Within r2SCAN+rVV10, the Si0.5Ge0.5(100)-(2×1):H surface (one H on each dimer atom) with 19.6 O per nm² then adsorbed (surface unit cell of 1.23 nm²) (remark: a rebuilt layer, which a real surface needn't reach; one random arrangement of the alloy) is found to have a mean Bader charge before the modification (surface Ge bonded to 1 O of the added atoms) of -0.03 e, a mean Bader charge after the modification (surface Ge bonded to 1 O of the added atoms) of 1.02 e, a mean length of the intact back bonds to Ge, Si before the modification (surface Ge bonded to 1 O of the added atoms) of 2.422 Å and a mean length of the intact back bonds to Ge, Si after the modification (surface Ge bonded to 1 O of the added atoms) of 2.434 Å.

Within DFT-r2SCAN, the (Si(Zn)–N(O)) defect complex in ZnO (charge +1, Cs symmetry, local vibrational mode: the highest of 10, shared by the defect's N and Si) (remark: its lab check passed, but had no case like this) is found to have an isotope shift of the harmonic wavenumber (³⁰Si in place of ²⁸Si at the defect's Si) of -9.4 cm-1 and an isotope shift of the harmonic wavenumber (¹⁵N in place of ¹⁴N at the defect's N) of -20.7 cm-1.

Within DFT-HSE06, vanadium (V, which isn't a vacancy) on Ga's site in zinc-blende GaAs (F-43m) (charge -1, spin 3/2, about C3v symmetry, nucleus: Ga with 4 As at 2.42 to 2.46 Å, 3.93 Å from the atom with the most spin, mean of 3 alike) (remark: rough, as it's sensitive to the k-mesh; the isotropic part lacks core polarization) is found to have a principal ⁶⁹Ga hyperfine value (smallest in size) of 10.3 MHz, a principal ⁶⁹Ga hyperfine value (middle in size) of 10.4 MHz and a principal ⁶⁹Ga hyperfine value (largest in size) of 11.3 MHz.

Within TASK, N on O's site with added H near the interface of amorphous Al2O3 on β-Ga2O3(-201) (1.1 Å into β-Ga2O3 from interface 1) (remark: one site in one model; a metastable level in HSE06; the passivant doesn't stay bonded at the defect; its depth differs with its charge; the same calculation in HSE06 missed its lab check) is found to have a transition level above valence band of β-Ga2O3 (+1/0) of 0.35 eV.

The (Cd(Ga)–Ca(Ga)) defect complex in GaN (net spin moment: 1 μB for charge -1, 0 μB for charge -2, metastable defect configuration for charge -2) was studied in HISS (remark: the pair isn't bound at some charges; from an extrapolated curve; such barriers missed their lab check, and real ones can be far lower), where its classical capture barrier from the configuration-coordinate curves (hole capture at charge -2) equals 0.66 eV.

the reaction Al(C2H5)(dmap)* → Al(dmap)* + C2H5* on Al/Cu-terminated θ-CuAl2(101) (dmap: 1-dimethylamino-2-propoxide) was studied in harmonic transition-state theory on r2SCAN+rVV10//rev-vdW-DF2 (remark: the same calculation in rev-vdW-DF2 missed its lab check on barriers), where its log10 of the forward rate constant in s⁻¹ (200 °C) equals 1.5, its log10 of the forward rate constant in s⁻¹ (300 °C) equals 3.4, its log10 of the forward rate constant in s⁻¹ (400 °C) equals 4.7 and its log10 of the backward rate constant in s⁻¹ (300 °C, per site at unit coverages) equals 3.6.

Ru(CH2CHCHCH2)(PhEt) adsorbed on Ru(0001) precovered with 7.5 O per nm² (1.59 nm² cell, PhEt: ethylbenzene) was studied in r2SCAN+rVV10//rev-vdW-DF2 (remark: the same calculation in rev-vdW-DF2 missed its lab check on clean surfaces; an adsorbate's ring lies on the surface, and has nearly left its metal; an adsorbed state may be short-lived; a bond is so stretched that an adsorbate may be little more than its pieces), where its change in adsorption energy from the clean surface (positive if weaker) equals 1.16 eV.

A C atom (bonded to 2 F and C, and to Si of the surface) of intact adsorbed hexafluorobutadiene on clean (0001) surface of β-Si3N4 (areal coverage of 0.67 per square nanometer) was studied in r2SCAN+rVV10 (remark: the surface is metastable, as it has a lower form; at best metastable, as a reacted form is lower), where its shortest bond length C-F equals 1.36 Å, its longest bond length C-F equals 1.39 Å, its bond length C-C equals 1.60 Å, its bond length C-Si (to the surface) equals 1.96 Å and its height above the adsorbate-free surface's top heavy atom equals 1.3 Å.

Si diffusing by the vacancy mechanism in trigonal Ni2Al3 (P-3m1, No. 164) (Al-site substitutional–vacancy pair, vacancy also on the Al site) was studied in PBEsol on r2SCAN geometries (remark: not checked against measurements; activation energies built on it missed their lab check), where its migration barrier (within the (001) plane) equals 1.03 eV, its upper bound on the migration barrier (in all three dimensions) equals 1.16 eV and its top of the highest hop in which the guest moves (above the lowest guest-vacancy pair) equals 1.03 eV.

A C atom (in C12H30HfN3; bonded to 2 H, N and C; one of 6 alike) of the adsorbed product of the step Si-H* + Hf(NEt2)4 → Si-Hf(NEt2)3* + HNEt2 on Si(100)-(2×1) with two H atoms per dimer, one at each end (areal coverage of 0.85 per square nanometer) was studied in PBEsol ΔSCF on r2SCAN+rVV10 geometries (remark: not checked against measurements; the product may have lower forms), where its core-level C 1s binding-energy shift (relative to C bonded to 2 H, N and C in gaseous Hf(NEt2)4, a mean over 8 such atoms) equals 0.08 eV.

A surface Hf atom (bonded to 5 O and 2 F, and to N of the adsorbate; 1.3 Å below the adsorbate-free surface's top heavy atom) beside intact adsorbed N2H4 on monoclinic HfO2 with a fluorinated (001) face carrying bridging fluorine at an areal density of 7.6 nm⁻² (areal coverage of 0.95 per square nanometer) was studied in HSE06 ΔSCF on r2SCAN+rVV10 geometries (remark: its lab check passed, but had no case like this; one of several forms of this termination; the surface is metastable, as it has a lower form; its calibration, in a metal, may not carry over; less sure for a transition metal in a compound), where its core-level Hf 4f7/2 binding energy (from the vacuum level of the adsorbate-free surface, calibrated to one measured line) equals 23.00 eV.

Within DFT-HSE06, Zn(Hf) in hafnon (HfSiO4) (N↑ − N↓ equivalent to 2 μB at q = +2 and 1 μB at q = +1) (remark: the same atoms are lower as another defect) is found to have a mass-weighted displacement ΔQ between the charge states (+2/+1) of 2.91 amu^½ Å and a largest displacement of an atom between the charge states (+2/+1) of 0.21 Å.